Computed values

Within MACE-MPA-0 (machine-learned potential), the sodium manganese arsenide NaMnAs (space group P4/nmm) (remark: not the ground state; doubtful: it includes the strain energy of another functional's geometry) is found to have a ΔE_f of -0.3 eV atom⁻¹.
Within r2SCAN+D3(BJ), NbSiSe (space group P4/nmm) (-0.8% biaxial strain in the (001) plane) is found to have a V/N of 18 Å³ per atom.
intermetallic Sr2Ni6Sn (space group C2/m) was studied in SOGGA11, where its V/N equals 19 Å³ per atom.
Within HISS, the molybdenum chromium antimonide MoCrSb4 (space group Cm) ((001) in-plane biaxial strain of +1.2%) is found to have a calculated E_gap of 0.0 eV.
the hafnium tin selenide HfSnSe4 (space group P-3m1) ((0001) in-plane biaxial strain of +2%) was studied in r2SCAN+D3(BJ), where its calculated E_gap equals 0.7 eV.
Within PET-OMat-S (machine-learned potential), Nb4Re (space group I4/m) is found to have a bulk elastic modulus of 202 GPa.
Within LDA (VWN), the rubidium iron iodide RbFeI3 (space group P63/mmc) (↑↑↓↓) is found to have an electronic DOS in a window of about ±0.4 eV centered on the Fermi energy of 0.745 states/eV per atom, a largest local spin magnetic moment μ_spin of 3.289 μ_B and an energy difference E − E(ferromagnetic start) of -5.579 meV per Fe atom.
intermetallic Rh3Li2 (space group R-3m) was studied in MACE-MPA-0 (machine-learned potential), where its lowest Γ-point phonon frequency excluding acoustic modes (imaginary reported as negative) equals 63.69 cm-1.
Ba2Se3Sr2Te (space group I4/mmm) (at p = 8 GPa) was studied in B1WC, where its calculated E_gap equals 2.2 eV.
the manganese platinum silicide MnPt7Si2 (space group I4/mmm) (-1% uniaxial strain parallel to [001]) was studied in DFT-PBEsol, where its V/N equals 15 Å³ per atom.
Within hybrid DFT (HSE06), the yttrium copper cobalt phosphide YCuCoP2 (space group I-4m2) is found to have an electronic DOS in a window of about ±0.2 eV centered on the Fermi energy of 0.211 states/eV per atom.
the strontium calcium zinc phosphide SrCaZnP2 (space group Cmc21) was studied in GLLB-SC, where its m_e* equals 0.35 m0.
COS (space group R3m) was studied in QSGW, where its calculated E_gap equals 9.4 eV.
Within MACE-MPA-0 (machine-learned potential), LaMn2NSi2 (space group Cmmm) (+1% uniaxial strain parallel to [100]) is found to have an E_strain of 1.145 meV/atom and a uniaxial stress (+ tensile, − compressive) of 2.546 GPa.
intermetallic Pd2NiSn (space group P4/mmm) was studied in DFT-PBEsol (remark: without LO-TO splitting), where its highest Γ-point phonon frequency equals 224 cm-1.
Within B1WC, CoAs2O6 (space group P-31m) is found to have a net magnetic moment μ of 0.3 μ_B/atom.
the calcium tin telluride Ca2SnTe3 (space group P-3m1) was studied in r2SCAN50, where its V/N equals 32 Å³ per atom.
O5SeTi (space group C2/c) was studied in OFR2 (remark: doubtful: it includes the strain energy of another functional's geometry), where its ΔE_f equals -1.6 eV atom⁻¹.
As measured, Nb (Im-3m) has a band gap of 0 eV (a metal, no gap). niobium (space group Fd-3m) was studied in GW (G₀W₀@PBEsol), where its calculated E_gap equals 0.0 eV.
Within DFT (r2SCAN), intermetallic V3Pb (space group Cmcm) is found to have an electronic DOS in a window of about ±0.2 eV centered on the Fermi energy of 0.755 states/eV per atom, a shear modulus (VRH average) of 57.91 GPa, an isotropic Young's modulus in the Voigt–Reuss–Hill (VRH) scheme of 151.1 GPa, a VRH Poisson's ratio of 0.304, an aggregate compressional wave velocity V_P of 4.687 km s⁻¹ and a transverse sound velocity v_t of the polycrystalline aggregate of 2.487 km s⁻¹.
Within DFT-PBEsol, the lutetium scandium antimonide Lu3ScSb4 (space group Pm-3m) (+1.5% uniaxial strain parallel to [111]) (remark: doubtful) is found to have an E_strain of 0.015 meV/atom.
Within HSE12s, the indium gallium arsenide In5Ga3As8 (space group C2/m) (remark: doubtful) is found to have an electronic DOS in a window of about ±0.4 eV centered on the Fermi energy of 0.400 states/eV per atom.
Within PBEsol+DMFT, intermetallic TbNi4Au (space group F-43m) is found to have a largest persistent d-electron local moment in the paramagnet of 0.193 μ_B, a highest instantaneous on-site magnetic moment of the d electrons of 1.015 μ_B and a quasiparticle mass renormalisation of 1.791.
Mg3Lu4Al (space group P4/mmm) (+1.2% biaxial strain in the (001) plane) was studied in PET-OMat-S (machine-learned potential), where its V/N equals 25 Å³ per atom.
Hf2NbS5Te (space group Cm) was studied in TM, where its electronic DOS in a window of about ±0.2 eV centered on the Fermi energy equals 0.400 states/eV per atom.
the calcium lanthanum copper selenide Ca2LaCuSe4 (space group Cmmm) was studied in PET-OMAD-S (machine-learned potential), where its lowest Γ-point phonon frequency excluding acoustic modes (imaginary reported as negative) equals -76.81 cm-1.
Within AM05, the tantalum niobium cobalt silicide TaNbCo2Si4 (space group P-4m2) is found to have an electronic DOS in a window of about ±0.2 eV centered on the Fermi energy of 0.805 states/eV per atom.
Al4Ga4SSe7 (space group P3m1) was studied in PET-MAD-S 1.6+D3(BJ) (machine-learned potential), where its ΔE_f equals -0.8 eV atom⁻¹.
the lutetium palladium antimonide LuPd2Sb (space group Fm-3m) was studied in sX-LDA, where its calculated E_gap equals 0.0 eV.
Within PET-OMat-S (machine-learned potential), the hafnium titanium molybdenum nitride HfTi2Mo2N5 (space group R-3m) is found to have an elastic stiffness coefficient c11 of 244.6 GPa, an elastic stiffness coefficient c12 of 61.10 GPa, an elastic stiffness coefficient c13 of 326.1 GPa, an elastic stiffness coefficient c33 of 261.5 GPa and an elastic stiffness coefficient c44 of 153.1 GPa.
Within PET-OMat-S (machine-learned potential), intermetallic CrFe5In2 (space group I4/mmm) (remark: without LO-TO splitting) is found to have a highest Γ-point phonon frequency of 252 cm-1.
the platinum cobalt silicide Pt6CoSi7 (space group P4/mmm) was studied in hybrid DFT (HSE06), where its ΔE_f equals -0.2 eV atom⁻¹.